Calculated properties

compound	space group	system	method	remark	result	experiment
tetragonal Cu2AuInS4	I-42m, #121	-	r²SCAN	-	principal EFG component Vzz at the Au site -2.54 ×10²¹ V/m²; η of the EFG at Au 0.00	-
CuNbO3	C2/m	Cl on O's site, site 4i at 0.32 0 0.98, in the growth that favours it most	r²SCAN with HSE06 band edges	further charges may be stable	ΔEf(q = +1) with the Fermi energy at the VBM -0.10 eV; ΔEf(q = 0) with the Fermi energy at the VBM 1.68 eV	-
tetragonal NiRh4IrGa2	P4/mmm, #123	-	r²SCAN with spin–orbit coupling	-	orbital magnetic moment of rhodium with spins along c 0.000 μB; m_orb(Rh) for M ∥ a 0.010 μB	-
orthorhombic La2Co2In	Immm, #71	-	r²SCAN	-	Néel transition temperature 132 K	-
tetragonal NbPd6In	P4/mmm, #123	-	r²SCAN	-	yellowness (b*) 3	-
orthorhombic Ca2Cu3Zn	Fmmm, #69	-	r²SCAN	-	luminous transmittance of a 10 nm thick film 40 %	-
WNi2Pt	Pnma	-	r²SCAN	-	principal EFG component Vzz at the Pt site -2.86 ×10²¹ V/m²; η of the EFG at Pt 0.57	-
monoclinic Sr2Ag2IrO6	C2/m, #12	-	r²SCAN with spin–orbit coupling	-	magnetic anisotropy energy density 8.81 MJ/m³; MCA energy 11 meV per magnetic atom	-
orthorhombic TaNbPt2	Cmmm, #65	-	r²SCAN	-	principal EFG component Vzz at the Ta site 4.24 ×10²¹ V/m²; η of the EFG at Ta 0.79; magnitude of CQ(Ta) 325 MHz; highest ν_NQR(Ta) 64.9 MHz; η of the EFG at Nb 0.36	-
orthorhombic Ti6Co5Ir	Immm, #71	-	r²SCAN with spin–orbit coupling	-	MCA energy 0.032 meV per magnetic atom; anisotropy field 1.0 T	-
tetragonal V5Ge3	I4/mcm, #140	-	PBE0	-	heat of formation -0.58 eV per atom	formation enthalpy -331.8 kJ/mol (tetragonal, 298 K)
monoclinic Ca2Ag3Au2	C2/m, #12	197Au Mössbauer spectroscopy	r²SCAN	-	QS(Au) -2.80 mm/s; principal EFG component Vzz at the Au site -23.8 ×10²¹ V/m²; η of the EFG at Au 0.83	-
tetragonal Ca2CoC	I-42d, #122	-	r²SCAN	-	number of interstitial electrons per formula unit 0.05	-
monoclinic CaCuScSe3	P2_1/m, #11	-	GW (G0W0@r²SCAN)	-	computed band-gap energy 1.59 eV	-
rhombohedral MnCo3Si4	R3, #146	-	r²SCAN with spin–orbit coupling	-	orbital magnetic moment of cobalt with spins along c 0.014 μB; m_orb(Co) for M ∥ a 0.012 μB	-
monoclinic As2Se2S	C2/m, #12	-	r²SCAN+rVV10	-	square root of the per-axis mean-square displacement (MSD) of As at 0 K 0.049 Å; square root of the per-axis mean-square displacement (MSD) of Se at 0 K 0.047 Å; square root of the per-axis mean-square displacement (MSD) of S at 0 K 0.055 Å	-
orthorhombic RbK2U2S7	Cmcm, #63	-	r²SCAN+rVV10	-	computed band-gap energy 0.66 eV	-
orthorhombic La2SnO2S3	Pnma, #62	positive charge carriers (holes)	HSE06 with spin–orbit coupling	-	(S²σ/τ)_max at T = 300 K subject to abs(S) ≥ 100 μV/K 3.9 ×10¹⁰ W/(m K² s)	-
HgAsS2	C2	-	r²SCAN+rVV10	-	principal EFG component Vzz at the Hg site -54.1 ×10²¹ V/m²; η of the EFG at Hg 0.17; magnitude of CQ(Hg) 506 MHz; highest ν_NQR(Hg) 254 MHz	-
MgIrGa	P-6m2	193Ir Mössbauer spectrum	r²SCAN	-	QS(Ir) -1.52 mm/s; principal EFG component Vzz at the Ir site -9.83 ×10²¹ V/m²; η of the EFG at Ir 0.00	-
trigonal RbLiBiF6	P-31c, #163	-	r²SCAN shifted to the HSE06 gap	-	computed onset energy in excess of the band gap Eg 0.13 eV; direct-transition absorption onset at α = 10 × 10⁴ cm⁻¹ 1.63 eV; ideal solar cell efficiency for a 0.5 μm thick absorber with direct absorption only 5.2 %	-
film of MgCN2 (01-12) (R-3m) on Bi12GeO20 (100) (I23)	-	-	r²SCAN+rVV10	-	work of separation per unit area 0.54 J/m2; interface dipole potential 1.20 eV	-
hexagonal LaAuSi	P6_3/mmc, #194	197Au Mössbauer spectroscopy	r²SCAN	-	QS(Au) 4.99 mm/s; principal EFG component Vzz at the Au site 47.0 ×10²¹ V/m²; η of the EFG at Au 0.00	-
tetragonal CsAuBr2F	I4/mmm, #139	-	r²SCAN+rVV10 shifted to the HSE06 gap	-	direct optical absorption coefficient α at λ = 589 nm 36 per μm	-